Calculated properties

- transition state of the gas-phase oxidative addition CoCp(CO) + H2 → CoH2Cp(CO), elementary reaction 2 of 2 in the spin-singlet route: ωB97X-D3(BJ) H···H separation for the bond broken by the reaction 1.25 Å, Mayer index for the H–H bond that undergoes scission 0.21, Co–H separation for the bond created by the reaction 1.46 Å, MBO(Co–H) for the bond formed during the reaction 0.67
- reaction Ir(acac)(CO)2* + O* → Ir(acac)(CO)* + CO2* on Ir(111), acac: acetylacetonate: harmonic transition-state theory on optB88-vdW//rev-vdW-DF2 (remark: the same calculation in rev-vdW-DF2 missed its lab check on barriers; the saddle is only one stage's, and another may be higher; DFT didn't follow the whole path) log10 of the forward rate constant in s⁻¹ at 200 °C, per site at unit coverages -4.4, log10 of the forward rate constant in s⁻¹ at 300 °C, per site at unit coverages -1.6, log10 of the forward rate constant in s⁻¹ at 400 °C, per site at unit coverages 0.4, log10 of the reverse rate constant in s⁻¹ at 300 °C, per site at unit coverages 1.9
- SiCl2 adsorbed on the O-precovered (10.2 nm⁻²), Co/Si-terminated CoSi(100) surface, A = 1.17 nm²: rev-vdW-DF2 (remark: the surface itself rearranges; the layer rearranges into a lower form than its reference; the layer has a lower arrangement that the search missed; may include a further rebuilding of the surface) q_Bader(ads) 0.17 e, work function shift upon adsorption -0.01 eV, highest harmonic vibrational frequency of the adsorbate 522 cm^-1
- the reaction HCHO* → HCO* + H* on Si-terminated PtSi(011) (axes b < a < c): optB88-vdW//rev-vdW-DF2 (remark: not checked against measurements) reaction energy with each species adsorbed separately 0.55 eV
- Pca2_1 Hf0.5Zr0.5O2 (001) slab in vacuum (6 cation layers), P ∥ c, alternating Hf/Zr planes, 3 H2O(ads) per face and 1 H⁺ moved (P+ face → P− face) per 26 Å²: r2SCAN+rVV10 (remark: not checked against measurements) average bond distance in metal layer 1 counting from the positively polarised surface 2.136 Å, average bond distance in metal layer 2 counting from the positively polarised surface 2.141 Å, average bond distance in metal layer 3 counting from the positively polarised surface 2.140 Å, average bond distance in metal layer 4 counting from the positively polarised surface 2.140 Å, average bond distance in metal layer 5 counting from the positively polarised surface 2.141 Å, average bond distance in metal layer 6 counting from the positively polarised surface 2.136 Å
- gas-phase dissociative electron attachment e⁻ + RhCp(C4H6) → Rh(C4H6)⁻ + Cp, ligand: butadiene: B2GP-PLYP-D3(BJ)//ωB97X-D3(BJ) (remark: not checked against measurements; a ground state's spin is unsure) 0 K thermochemical limit for the reaction 4.01 eV
- individual Cu ad-atom on Cu(111) whose topmost layer has one in four atoms replaced by Ge: DFT (PBEsol) (remark: not checked against measurements; the added element's arrangement is assumed) lowest-barrier direction's hop activation energy 0.124 eV
- clean tungsten (110) surface, tetrakis(dimethylamido)hafnium adsorbed on a full inhibitor layer of methanethiol (bound by MeSH → CH3S* + ½ H2; 8.1 per nm²), supercell area of 1.48 nm²: transition-state theory on rev-vdW-DF2//r2SCAN+rVV10 (remark: not checked against measurements; with estimated vibrations) log10(k_des/s⁻¹) for molecular desorption at 150 °C 12.8